Simulation summary

bcc Ta, tantalum vacancy (V_Ta) diffusion, path: a nearest-neighbour hop by r2SCAN -> migration barrier 0.81 eV
the gas-phase dissociation SnCl2(AsH3)⁻ (in loosely held pieces) → SnCl(AsH3) + Cl⁻ by ωB97M-V//ωB97X-D3(BJ) (remark: not checked against measurements) -> energy of dissociation at 0 K 1.84 eV
bare monoclinic WO3(001) substrate, ordered monolayer of the thiol C18H38S (R-SH → RS* + H*, R = octadecyl, H* on a surface anion) by rev-vdW-DF2 (remark: not checked against measurements; a small difference, which magnifies errors; at one density or more, protons moved, so the layer isn't quite the equation's product) -> differential reaction energy per molecule from 1.84 to 3.69 molecules/nm² (negative = favorable) -2.5 eV
the aqueous cleavage of the Si-O bond of SiF3-OSi(OH)3 (a cluster model of SiO2) by water (helped by H2PO4⁻), 3 further explicit waters, etchant at 1 mol/L, associative path by ωB97M-V/C-PCM//B3LYP-D4 (remark: this method missed its lab check; the vibrations don't confirm a saddle) -> first transition-state free energy referenced to the reactants at infinite separation (silicon–oxygen bond formation, 25 °C) 5.0 kJ/mol
rock-salt ZrN (Fm-3m), vacancy of Zr by r2SCAN (remark: not checked against measurements) -> Ω_rel -3.2 Å^3, biaxial strain coefficient of the formation energy, (001) plane, tensile strain positive 82 meV/%, strain derivative of the defect formation energy under uniaxial tension along [100] 34 meV/%
TiO2:Mg (rutile, 1 Mg_Ti + 1 V_O in 8 f.u.), lowest-energy configuration found, (110) film under -2% biaxial strain, space group Cm, ideal rutile axes with a ≤ b by r²SCAN+rVV10 (remark: not checked against measurements; for one orientation of the dopants) -> length of lattice vector a 4.586 Å, unit-cell dimension b 4.586 Å, c-axis length 2.923 Å, formula unit volume Vfu 30.68 Å^3, maximum angular distortion of the unit cell from 90° 3.4 °
TiN(111)/o-Hf0.5Zr0.5O2/TiN(111) capacitor with 5.6 excess O atoms/nm², O atom (bonded to 1 Hf at 2.03 Å and 3 Ti at 2.12 to 2.15 Å; 3.1 Å from the defect's centre; 1.2 Å outside the electrode's outer plane that the polarization points towards) at Al on Hf's site (3.1 Å into the orthorhombic Hf0.5Zr0.5O2 from the electrode's outer plane that the polarization points towards) in a stack by PBEsol ΔSCF on r²SCAN geometries (remark: atoms' shifts narrowly missed their lab check; one small model of the interface; the oxide has a head-to-head domain wall; the shift's zero is unsure by a few tenths of an eV) -> core-level O 1s binding-energy shift (relative to the mean line 3 to 5.5 Å from the metal in the orthorhombic Hf0.5Zr0.5O2 without the defect) -0.31 eV, initial-state part of the O 1s shift (relative to the mean line 3 to 5.5 Å from the metal in the orthorhombic Hf0.5Zr0.5O2 without the defect) 0.04 eV, final-state (screening) part of the O 1s shift (relative to the mean line 3 to 5.5 Å from the metal in the orthorhombic Hf0.5Zr0.5O2 without the defect) -0.35 eV
an adlayer of atomic Si on Si/Ti-terminated Ti5Si3(0001), 1.44 nm² cell by r²SCAN+rVV10//rev-vdW-DF2 (remark: not checked against measurements; run without spin, with rev-vdW-DF2's change with spin added; the program warned about an electronic state) -> ΔEf per adsorbate at 0.7 nm^-2 vs. SiH4(g) and H2(g), mean -0.38 eV, ΔEf per adsorbate at 2.1 nm^-2 vs. SiH4(g) and H2(g), mean -0.34 eV, ΔEf per adsorbate at 4.2 nm^-2 vs. SiH4(g) and H2(g), mean -0.31 eV, ΔEf per adsorbate at 6.3 nm^-2 vs. SiH4(g) and H2(g), mean -0.31 eV, ΔEf per adsorbate at 16.7 nm^-2 vs. SiH4(g) and H2(g), mean -0.32 eV
W(110) (clean surface), reaction [C6H13S]* + Mo(CO)6 → [C6H13S]Mo(CO)5* + CO at a full inhibitor layer of hexanethiol (bound by HexSH → C6H13S* + ½ H2; 6.1 per nm²), simulation cell cross-section 1.48 nm² by rev-vdW-DF2//r²SCAN+rVV10 (remark: not checked against measurements; other bonds change too; the separated products may be too high) -> E(separated products) − E(separated reactants) 1.71 eV
a free-standing (0001) film of 4 cation layers cut from hexagonal (P-3m1) La2O3, indexed on a 3.9 × 3.9 × 6.1 Å cell, 2×2 cell, with 7 H2O taken up on each face per 53 Å² cell by r²SCAN+rVV10 (remark: not checked against measurements; the film left that phase as it relaxed, and what it became depends on the search; the phase may yet survive in DFT) -> mean d(M–O_4c) at the surface 2.50 Å, mean Bader charge qB of μ_4-O at the surface -1.37 e, average bond length of surface OH bridging 2 metal atoms 2.55 Å, average Bader charge per surface OH group with 2 cation neighbors -0.74 e, average bond length of surface OH bridging 3 metal atoms 2.48 Å, average Bader charge per surface OH group with 3 cation neighbors -0.73 e
CF adsorbed on fluorinated monoclinic HfO2(-111), with 18.3 F per nm², coverage 0.76 per nm², reacted: CF2 (with F from the surface, on Hf) by rev-vdW-DF2//r²SCAN+rVV10 (remark: not checked against measurements; the surface is metastable, as it has a lower form; other products may be lower) -> adsorption energy of the reacted state relative to the gas-phase molecule (negative if exothermic) -1.26 eV
Y-substituted wurtzite Al0.75Sc0.25N (2.08% cation-site substitution), zero stress, one Al35Sc12YN48 special quasirandom structure (SQS) by HSE06 (remark: the same calculation in r2SCAN+rVV10 missed its lab check) -> electronic dielectric constant in the basal plane 4.65, ε∞,∥ 4.84